Computed values

a mean-field microkinetic model on RPBE//rev-vdW-DF2 (worse than guessing on published processes) gives thermal ALD of ScSi on Sc/Si-terminated ScSi(010) (axes c < a < b) from ScCp3, then SiH2I2 (doses: 10 Pa for 2 s then 100 Pa for 10 s, with 5 s purges) (remark: this model missed its lab check; the model has no silicide that is richer in Si; the precursor already loosens a ligand as it lands; the model has no sink for the precursor's carbon, so any that stays limits growth; some by-products' volatility is assumed; no growth of ScSi; that may be false, as this functional puts deposition too far uphill) a net number of Sc atoms deposited per unit area per cycle at 100 °C of 0.00 atoms/nm².